- a-InGaZnO₄, O atom (neighbours Zn at 1.94 Å (which has 5 O), Zn at 1.95 Å (4 O), In at 2.08 Å (4 O); 3.11 Å from the defect) at an O vacancy holding one H (charge 0; as H on metal; the missing O was bonded to 1 In, 1 Ga and 1 Zn; nearest metals Ga at 1.8 Å, In at 2.0 Å, Zn at 2.5 Å, Zn at 2.8 Å and Ga at 3.6 Å): LAK on r2SCAN geometries (remark: not checked against measurements; a learned potential made the glass; it may ionize in a larger cell; this form is never the stable one in HSE06) ¹⁷O Fermi contact term -66.0 MHz, smallest-magnitude ¹⁷O A-tensor principal component -49.0 MHz, principal value of A(¹⁷O) with the second-largest magnitude -50.0 MHz, largest-magnitude principal value of the ¹⁷O hyperfine tensor -99.0 MHz